Simulation summary

| formula | space group | theory | B_0 [GPa] |
|---|---|---|---|
| NiAu4Zn3 | P4/mmm, #123 | PET-OMat-S (machine-learned potential) | 120 |
| NbCoNi3Ag | R3m | LDA | 247 |